Simulation summary

We ran HSE on Sr2Ca2AsBiO (#107) (on the lattice of Sr2Ca2SbBiO) and found that its computed energy gap is 1.63 eV.
We ran PBEsol+DMFT on Mo3MnSn2C2 (#156) and found that its computed energy gap is 0.00 eV.